Relaxed structures from a DFT study of perovskite SrZrO3 with 2 N for O and 1 O vacancy in 8 formula units; lowest arrangement found, stress-free

They can include metastable forms, forms that only their symmetry keeps from distorting, and reference structures, such as a clean host or a free molecule. Many lattices were held, and may come from another functional. Learned potentials proposed many of the starting structures, and made any amorphous part.

A crystal, started in the perovskite structure (2 N, 21 O, 8 Sr and 8 Zr atoms), loosely relaxed in PBEsol with the lattice free:
39
Lattice="8.1962 -0.0137 -0.0088 -0.0137 8.2163 -0.0207 -0.0088 -0.0207 8.1793" pbc="T T T"
O 6.366 1.635 0.006
O 1.867 1.71 0.022
O 2.422 6.431 0.014
O 5.89 6.62 0.019
Sr 0.049 0.012 0.087
Sr 0.039 4.05 0.106
N 5.949 4.127 1.686
O 0.017 6.199 1.672
O 2.275 4.079 1.766
O 4.173 1.463 1.917
Zr 6.123 2.182 2.025
Zr 6.153 6.027 2
Zr 2.002 1.992 2.096
Zr 2.088 6.178 2.068
N 8.154 1.885 2.332
O 4.154 6.367 2.454
O 1.947 8.15 2.511
Sr 4.058 4.178 4.003
Sr 4.045 0.141 4.051
O 5.791 2.285 4.11
O 2.368 2.389 4.14
O 1.756 5.773 4.115
O 6.556 6.111 4.058
Sr 0.004 3.952 4.242
Sr 0.121 8.129 4.19
O 2.325 -0.006 5.845
O 0.005 1.835 5.85
O 5.807 0.013 5.864
O 4.118 5.786 5.921
Zr 2.051 6.153 6.14
Zr 6.169 6.21 6.128
Zr 6.135 2.049 6.152
Zr 2.064 2.071 6.168
O 6.486 4.129 6.384
O 0.022 6.533 6.4
O 4.097 2.334 6.505
O 1.738 4.105 6.487
Sr 4.097 0.125 8.036
Sr 4.03 4.27 8.065

A crystal, started in the perovskite structure (2 N, 21 O, 8 Sr and 8 Zr atoms), loosely relaxed in PBEsol with the lattice free:
39
Lattice="8.2115 0.0123 -0.0026 0.0123 8.2129 -0.0049 -0.0026 -0.0049 8.1705" pbc="T T T"
O 6.002 1.738 0.025
O 2.233 2.499 0.002
O 6.398 6.446 -0.005
O 6.481 4.041 1.704
O 4.067 5.996 1.685
N 1.752 0.084 1.809
Zr 1.98 6.251 2.016
Zr 6.017 2.049 2.101
Zr 2.184 2.093 2.059
Zr 6.169 6.115 2.057
O 1.592 4.088 2.232
O 6.111 8.195 2.338
N 4.123 2.246 2.444
O 8.14 6.239 2.509
Sr 0.002 0.028 4.023
Sr 4.034 0.056 4.115
O 1.706 1.897 4.106
O 6.735 2.195 4.056
Sr 3.874 4.22 4.139
Sr 8.186 4.23 4.085
O 5.784 5.781 4.089
O 2.434 6.352 4.085
O 8.197 6.469 5.804
O 4.142 2.357 5.866
O 1.788 4.145 5.856
O 5.843 8.201 5.853
Zr 6.214 2.037 6.103
Zr 2.056 2.072 6.136
Zr 6.15 6.144 6.095
Zr 2.058 6.179 6.125
O 2.39 0.023 6.362
O 6.441 4.091 6.406
O 0.029 1.757 6.475
O 4.099 5.89 6.49
Sr 4.257 4.04 8.146
Sr 0.109 4.086 8.121
O 1.609 6 8.137
Sr 0.056 8.071 8.062
Sr 4.222 8.056 8.135

A crystal, started in the perovskite structure (2 N, 21 O, 8 Sr and 8 Zr atoms), loosely relaxed in PBEsol with the lattice free:
39
Lattice="8.1485 -0.0009 -0.0064 -0.0009 8.312 -0.0034 -0.0064 -0.0034 8.1566" pbc="T T T"
O 6.451 5.851 -0.004
Sr 4.005 8.272 0.028
Sr 3.961 4.212 0.06
Sr 0.029 4.062 0.169
Sr 0.11 8.126 0.162
O 0.012 1.821 1.604
O 4.094 6.015 1.735
O 2.347 8.3 1.792
O 5.849 8.307 1.835
Zr 2.043 2.088 2.022
Zr 6.14 2.082 2.012
Zr 2.014 6.181 2.072
Zr 6.12 6.186 2.064
N 1.864 4.139 2.27
O 6.44 4.144 2.272
O 8.132 6.632 2.312
O 4.123 2.243 2.397
Sr 4.033 0.093 3.873
Sr 3.949 4.221 3.93
O 1.732 1.742 4.074
O 6.53 1.957 4.081
Sr 0.096 3.98 4.1
O 5.703 6.229 4.13
O 2.375 6.552 4.103
Sr 0.083 8.246 4.169
O 4.144 2.046 5.704
O 8.113 5.909 5.723
O 2.259 4.148 5.805
Zr 6.169 1.91 6.147
Zr 2.065 2.083 6.105
Zr 2.024 6.185 6.112
Zr 6.133 6.374 6.17
O 0 2.547 6.326
O 1.839 8.299 6.357
N 6.392 8.297 6.417
O 4.096 6.183 6.554
O 2.436 2.232 8.114
O 5.823 2.535 8.099
O 1.66 6.033 8.148

A crystal, started in the perovskite structure (2 N, 21 O, 8 Sr and 8 Zr atoms), loosely relaxed in PBEsol with the lattice free:
39
Lattice="8.2801 -0.009 0.0021 -0.0089 8.1808 0.0074 0.0021 0.0074 8.148" pbc="T T T"
O 5.899 5.804 0.019
O 2.276 6.467 0.008
Sr 8.187 4.038 0.07
Sr 4.167 4.076 0.085
Sr 0.091 8.101 0.09
Sr 4.218 8.089 0.168
O 6.449 8.131 1.69
O 2.392 4.073 1.76
O 8.257 5.834 1.761
O 4.141 1.59 1.92
Zr 2.062 2.045 2.043
Zr 6.188 2.032 2.07
Zr 2.024 6.104 2.052
Zr 6.184 6.136 2.065
N 8.274 2.233 2.155
O 4.118 6.379 2.301
O 5.911 4.086 2.409
O 1.789 8.123 2.378
Sr 3.967 0.047 3.977
Sr 8.219 0.114 3.998
Sr 8.076 4.181 4.001
O 5.929 1.626 4.139
O 2.546 2.239 4.128
Sr 4.007 4.247 4.071
O 1.791 5.712 4.083
O 6.581 6.392 4.095
O 1.947 0.005 5.739
O 5.837 4.076 5.791
O 4.112 6.345 5.765
N 8.26 2.318 5.963
Zr 1.922 2.08 6.086
Zr 6.323 2.077 6.108
Zr 2.052 6.127 6.116
Zr 6.146 6.159 6.125
O 2.487 4.054 6.401
O 8.254 5.942 6.431
O 6.186 0.031 6.542
O 2.202 1.668 8.086
O 6.04 2.436 8.124

A crystal, started in the perovskite structure (2 N, 21 O, 8 Sr and 8 Zr atoms), relaxed in PBEsol with the lattice free:
39
Lattice="8.2278 -0.0152 -0.0076 -0.0152 8.2003 0.0253 -0.0076 0.0252 8.1709" pbc="T T T"
Sr 8.176 0.012 0.016
O 2.13 2.441 0.008
Sr 4.024 0.024 0.104
N 5.98 4.107 1.554
O 1.973 8.132 1.551
O 8.192 6.133 1.755
Zr 6.108 2.179 1.985
Zr 6.124 5.99 1.963
Zr 2.037 6.151 2.034
N 8.123 1.728 2.078
Zr 1.94 1.969 2.051
O 4.137 1.55 2.204
O 4.121 6.436 2.308
O 2.085 4.066 2.449
Sr 8.184 4.064 4.025
O 6.463 5.977 4.037
O 2.012 1.636 4.122
O 6.147 2.488 4.083
Sr 4.057 4.043 4.082
O 1.81 6.535 4.089
Sr 8.214 0.035 4.182
Sr 3.882 8.17 4.173
O 5.927 0.03 5.628
O 1.709 4.106 5.789
O 4.093 5.841 5.889
Zr 2.02 2.058 6.144
Zr 6.124 2.05 6.11
O 4.073 2.406 6.053
Zr 2.015 6.153 6.14
Zr 6.147 6.2 6.115
O 8.191 1.757 6.196
O 8.207 6.422 6.388
O 6.397 4.138 6.473
O 2.325 8.199 6.453
Sr 4.098 4.089 7.959
O 5.985 1.592 8.146
Sr 0.079 4.164 8.125
O 2.252 5.723 8.167
O 5.939 6.699 8.167

A crystal, started in the perovskite structure (2 N, 21 O, 8 Sr and 8 Zr atoms), relaxed in r2SCAN+rVV10 with the lattice free:
39
Lattice="8.2534 -0.017 -0.004 -0.017 8.2181 0.0245 -0.004 0.0244 8.1948" pbc="T T T"
Sr 8.212 0.007 0.009
O 2.138 2.432 0.006
Sr 4.035 0.027 0.092
N 5.994 4.118 1.582
O 1.982 8.149 1.566
O 8.218 6.147 1.769
Zr 6.132 2.183 1.996
Zr 6.143 6.005 1.973
Zr 2.044 6.165 2.04
N 8.151 1.74 2.077
Zr 1.946 1.971 2.056
O 4.152 1.562 2.207
O 4.133 6.447 2.315
O 2.099 4.074 2.442
Sr 8.213 4.076 4.046
O 2.018 1.646 4.132
O 6.17 2.472 4.1
Sr 4.072 4.051 4.088
O 6.479 6.003 4.054
O 1.815 6.535 4.1
Sr 8.237 0.023 4.194
Sr 3.904 8.191 4.187
O 5.95 0.027 5.665
O 1.726 4.113 5.811
O 4.106 5.864 5.908
Zr 6.145 2.053 6.133
O 4.086 2.393 6.071
Zr 6.164 6.211 6.139
O 8.218 1.773 6.218
Zr 2.028 2.062 6.158
Zr 2.023 6.164 6.157
O 8.232 6.421 6.402
O 6.41 4.145 6.49
O 2.314 8.214 6.468
Sr 4.108 4.091 7.996
Sr 0.082 4.162 8.148
O 6.007 1.603 8.172
O 2.26 5.744 8.189
O 5.961 6.707 8.195

A crystal, started in the perovskite structure (2 N, 21 O, 8 Sr and 8 Zr atoms), relaxed in LDA with the lattice free:
39
Lattice="8.1621 -0.0181 -0.0065 -0.018 8.1261 0.0283 -0.0065 0.0283 8.1021" pbc="T T T"
Sr 8.103 0.007 0.019
O 2.115 2.439 0.012
Sr 3.991 0.02 0.107
N 5.932 4.07 1.534
O 1.951 8.06 1.517
O 8.128 6.071 1.722
Zr 6.075 5.943 1.95
Zr 1.927 1.95 2.036
Zr 6.054 2.152 1.974
Zr 2.021 6.097 2.02
N 8.052 1.694 2.07
O 4.093 1.529 2.196
O 4.087 6.389 2.306
O 2.061 4.03 2.444
Sr 4.021 4.003 4.044
Sr 8.119 4.027 3.987
O 6.436 5.921 4.005
O 1.99 1.611 4.09
O 6.095 2.485 4.051
O 1.783 6.489 4.057
Sr 8.141 0.031 4.154
Sr 3.842 8.095 4.152
O 5.877 0.029 5.565
O 1.682 4.07 5.734
O 4.062 5.775 5.828
O 4.039 2.396 5.997
Zr 2.001 2.042 6.097
Zr 6.075 2.033 6.061
Zr 1.999 6.098 6.092
Zr 6.098 6.143 6.065
O 8.124 1.722 6.151
O 6.356 4.099 6.433
O -0.02 6.387 6.361
O 2.321 8.126 6.407
Sr 4.075 4.053 7.885
O 5.929 1.567 8.081
Sr 0.086 4.139 8.059
O 2.25 5.661 8.101
O 5.883 6.649 8.098
